Simulation summary

Formula & Space group & Case & Functional & Remark & Bulk modulus [GPa] \\
\hline
intermetallic Ag$_3$Cu$_4$ & I4/mmm & - & PET-OMat-S (machine-learned potential) & - & 111 \\
intermetallic Mo$_2$WAl & P4/mmm & - & DFT (PBEsol) & - & 234 \\
CsGeI2Br & Pmmm & - & PET-MAD-S 1.6 (machine-learned potential) & - & 19 \\
ordered MnAl$_{0.5}$In$_{0.5}$ & P4/mmm & - & hybrid DFT (HSE06) & - & 65 \\
strontium niobium oxide SrNb$_2$O$_6$ & P$\bar{3}$1m & - & DFT (PBEsol) & - & 101 \\
Ir3Ge & Pm-3m & - & DFT (PBEsol) & - & 308 \\
CsLi2Cl3 & P-4m2 & on the lattice of CsLi2Br3 & hybrid DFT (HSE06) & - & 9 \\
intermetallic UPt$_4$Cd & F$\bar{4}$3m & - & PET-OMat-S (machine-learned potential) & not the ground state & 167 \\
H6FeO3F3 & R3m & - & PET-OMat-S (machine-learned potential) & not the ground state; doubtful: it relaxed to a cell whose proportions differ from the given one's by over 8% & 32 \\
scandium titanium arsenide Sc$_2$TiAs$_3$ & I4/mmm & - & PET-OMat-S (machine-learned potential) & - & 92 \\
intermetallic MgTi$_3$Fe$_4$ & R$\bar{3}$m & - & SevenNet-0 (machine-learned potential) & - & 150 \\
intermetallic NbMn$_8$Ni$_3$ & P3m1 & - & DFT (r2SCAN) & doubtful & 48 \\
vanadium chromium germanide V$_6$CrGe & Pm$\bar{3}$ & - & MACE-MPA-0 (machine-learned potential) & - & 144 \\
intermetallic CuFePb & P4/nmm & - & DFT (r2SCAN) & - & 84 \\
iron aluminum silicide Fe$_9$Al$_2$Si & P$\bar{3}$m1 & - & MACE-MPA-0 (machine-learned potential) & - & 173 \\
Ir7Ni & Fm-3m & - & PET-OMat-S (machine-learned potential) & - & 309 \\
yttrium tantalum nitride YTaN$_2$ & P3m1 & P3m1 order with 38% unlike pairs & MACE-MPA-0 (machine-learned potential) & - & 256 \\
LuTi3N4 & P63/mmc & - & DFT (PBEsol) & - & 266 \\
intermetallic Au$_5$Pt & P$\bar{6}$2m & - & PET-OMat-S (machine-learned potential) & - & 152 \\
YAgCuIn & F-43m & - & DFT (PBEsol) & - & 93 \\
lead zinc tin telluride Pb$_2$ZnSnTe$_4$ & P2/m & - & SevenNet-l3i5 (machine-learned potential) & - & 39 \\
SrPb2Te3 & Immm & on the lattice of SrSn2Te3 & DFT (PBEsol) & - & 50 \\
intermetallic Ti$_5$Mo$_4$Cu & P4/mmm & - & PET-OMat-S (machine-learned potential) & - & 151 \\
MgScRhPt & F-43m & - & DFT (PBEsol) & - & 145 \\